formula; symmetry; system; functional; ΔE vs. competing-phase mixture (BEEF-vdW) [meV/atom]
BeZnSi₂N₄; I-4, tetragonal; compare: mixture; BEEF-vdW against the same mixture relaxed again; 53
BeNi₂Si; Fm-3m, cubic; compare: mixture; BEEF-vdW against the same mixture relaxed again; -27
TaNbS4; Pm; compare: mixture; BEEF-vdW against the same mixture relaxed again; -4
GaV₄C₂; P6₃/mmc, hexagonal; compare: mixture; BEEF-vdW against the same mixture relaxed again; 2
Ti4TaN4; I4/m; compare: mixture; BEEF-vdW against the same mixture relaxed again; 35
Al₃PtMg₃Ge₂; P-62m, hexagonal; compare: mixture; BEEF-vdW against the same mixture relaxed again; -18